triclinic C₁₆H₁₄Cl₂N₂ (space group P1̄, triclinic) was studied in r2SCAN+rVV10, where its hole mass (at 5° from [01−1]) equals 4.5 m_e.
Within r2SCAN meta-GGA, ScVFe4 (space group F-43m) is found to have a permittivity at 633 nm (ε1) of -9.7 and a permittivity at 633 nm (ε2) of 24.
Within r2SCAN+U, monoclinic NiAl₂O₄ (nickel aluminum oxide) (space group Cm, monoclinic) is found to have an energy above hull of 33 meV/atom and a density of 4.49 g/cm³. Experimentally, NiAl2O4 (Fd-3m) has a density of 4.45 g/cm³ (293 K).
Within r2SCAN meta-GGA, Mg2Pd2In (space group Fdd2) is found to have a colour CIELAB (L*) of 87, a colour CIELAB (a*) of -1, a colour CIELAB (b*) of 5 and a colour CIELAB (C*) of 5.
Within r2SCAN meta-GGA, tetragonal Rh₃La₂GeSi₄ (space group P4̄m2, tetragonal) is found to have a width of hyperbolic range of 0.00 eV and a mean interband ε2 from 800 to 2500 nm of 35.
tetragonal NdPr₄N₅ (space group I4, tetragonal) was studied in r2SCAN shifted to the HSE06 gap, where its refractive index at 589 nm (across c) equals 2.84 and its refractive index at 589 nm (along c) equals 3.08.
Within r2SCAN meta-GGA, Y2RhSe (space group Cmcm) is found to have a states at the Fermi level of 0.63 per eV per atom.
NASICON-type caesium zirconium phosphate was studied in r2SCAN meta-GGA, where its shear modulus equals 53.1 GPa, its Young's modulus equals 138 GPa, its Poisson ratio equals 0.30, its density equals 3.70 g/cm³, its hydrostatic bulk modulus equals 109 GPa and its universal anisotropy index equals 1.1. Experimentally, it has a density of 3.72 g/cm³ (single crystal, directly measured density).
tetragonal In₂Pd₂Rh₄C (space group P4/mmm, tetragonal) was studied in r2SCAN meta-GGA, where its unscreened plasma energy of free electrons equals 3.51 eV, its least unscreened plasma energy over polarisations equals 3.45 eV, its lowest plasmon equals 21.09 eV, its plasmonic quality −ε1/ε2 at 633 nm equals 0.45, its sunlight absorbed by an opaque piece equals 38 % and its daylight through a 10 nm film equals 22 %.
Within r2SCAN meta-GGA, orthorhombic AlPtY (space group Pnma, orthorhombic) is found to have a bulk modulus of 121 GPa.
tetragonal Ag₆YGe₂ (space group P4/mmm, tetragonal) was studied in r2SCAN meta-GGA, where its reflectance (450 nm) equals 47 %, its reflectance (550 nm) equals 61 %, its reflectance (633 nm) equals 65 % and its reflectance (650 nm) equals 65 %.
Within r2SCAN meta-GGA, tetragonal Sr₃Ge₂ (space group P4/mbm, tetragonal) is found to have a volume of 32.3 Å³/atom.